Calculated properties

Au3Nb in Fm-3m, cubic | DFT (r2SCAN) (remark: doubtful: it includes the strain energy of another functional's geometry) | mixing energy relative to Nb and Au in the Im-3m structure: -38.87 meV per atom